{"compound": "S-doped Mo(100) (one substitutional dopant, site 1.4 Å below the surface)", "system": "S relaxes off the site", "method": "rev-vdW-DF2", "remark": "metastable, as a structure with a displaced host atom lies over 1 eV lower", "perpendicular height of sulfur measured from the outermost atoms of the clean surface [Å]": -0.91, "distance of S from the ideal lattice position [Å]": 0.80, "S–Mo nearest-neighbour distance [Å]": 2.37, "Bader charge on S [e]": -0.98, "max. host atom displacement [Å]": 0.48}
{"compound": "S in place of one Nb atom 4.1 Å below the Si-terminated NbSi2(10-12) surface", "system": "S relaxes off the site", "method": "rev-vdW-DF2", "perpendicular height of sulfur measured from the outermost atoms of the clean surface [Å]": -3.24, "distance of S from the ideal lattice position [Å]": 1.06, "S–Si nearest-neighbour distance [Å]": 2.22, "S–Nb nearest-neighbour distance [Å]": 2.62, "Bader charge on S [e]": -1.21, "max. host atom displacement [Å]": 0.57}
{"compound": "single S_Si defect 4.4 Å beneath the Si-terminated t-MoSi2(112) surface", "method": "rev-vdW-DF2", "perpendicular height of sulfur measured from the outermost atoms of the clean surface [Å]": -4.38, "distance of S from the ideal lattice position [Å]": 0.05, "S–Mo nearest-neighbour distance [Å]": 2.48, "S–Si nearest-neighbour distance [Å]": 2.65, "Bader charge on S [e]": -0.81, "max. host atom displacement [Å]": 0.22}
{"compound": "one S atom filling a single Rh vacancy 4.3 Å beneath the Al/Rh-terminated (110) facet of RhAl", "method": "rev-vdW-DF2", "perpendicular height of sulfur measured from the outermost atoms of the clean surface [Å]": -3.76, "distance of S from the ideal lattice position [Å]": 0.66, "S–Al nearest-neighbour distance [Å]": 2.31, "S–Rh nearest-neighbour distance [Å]": 2.57, "Bader charge on S [e]": -1.24, "max. host atom displacement [Å]": 0.36}